Calculated properties

hexagonal GaN(10-10)/ZnSiN2(100); r2SCAN+rVV10; work of separation: 4.36 J/m²; shortest distance across: 1.78 Å; interface dipole: -0.0558 eV
RbCl(100)/ScAlN2(010) [wurtzite (10-10)]; r2SCAN+rVV10; work of separation: 0.546 J/m²; shortest distance across: 2.83 Å; interface dipole: -1.26 eV
LiOH(001)/NaH(100); r2SCAN+rVV10; work of separation: 0.471 J/m²; shortest distance across: 1.56 Å; interface dipole: -0.890 eV
tetragonal HfO2(001)/triclinic HfZrO4(001) [baddeleyite (001)]; r2SCAN+rVV10; work of separation: 3.66 J/m²; shortest distance across: 2.13 Å; interface dipole: 0.0401 eV
Ir(111)/Cd(0001); r2SCAN+rVV10; work of separation: 2.36 J/m²; shortest distance across: 2.76 Å; contact potential: 1.84 eV
Mo(111)/bcc W(111), fit 3; r2SCAN+rVV10; work of separation: 7.84 J/m²; shortest distance across: 2.72 Å; contact potential: -0.264 eV
R-3m PdCoO2(0001) on Cmcm TiSi2(010), fit 3; r2SCAN+rVV10; work of separation: 5.45 J/m²; shortest distance across: 2.33 Å; contact potential: -0.820 eV
Te2O5(001)/K3Bi(0001); r2SCAN+rVV10; work of separation: 1.30 J/m²; shortest distance across: 2.48 Å
Pnma MoO3(100) on Cmcm Sr2Ta2O7(010); r2SCAN+rVV10; work of separation: 0.318 J/m²; shortest distance across: 2.73 Å; interface dipole: -0.241 eV
SrF2(111)/Ca5P3O12F(11-20); r2SCAN+rVV10; work of separation: 0.646 J/m²; shortest distance across: 2.30 Å; interface dipole: 0.628 eV
Ti3Al(0001)/PdCoO2(0001); r2SCAN+rVV10; work of separation: 6.65 J/m²; shortest distance across: 2.58 Å; contact potential: -0.125 eV
Ti-terminated Ti2AlN(0001) (211 MAX type) covered by Li(110); r2SCAN+rVV10; work of separation: 2.21 J/m²; work of adhesion (at most twice the metal's surface energy): 1.10 J/m²; contact angle: 0 degrees; spacing: 2.57 Å
AlP(110)/cubic LaAlO3(110), fit 2; r2SCAN+rVV10; work of separation: 0.959 J/m²; shortest distance across: 1.71 Å; interface dipole: 1.41 eV
PrMg(110)/cubic ZnS(110); r2SCAN+rVV10 (remark: this method failed a lab check: work of separation); work of separation: 1.88 J/m²
N-terminated MoN(11−20) (δ-MoN type) covered by Mo(110); r2SCAN+rVV10; work of separation: 3.59 J/m²; work of adhesion (at most twice the metal's surface energy): 3.59 J/m²; contact angle: 86.3 degrees; spacing: 1.15 Å
Au(100)/cubic CuI(100), fit 2; r2SCAN+rVV10 (remark: this method failed a lab check: work of separation); work of separation: 0.982 J/m²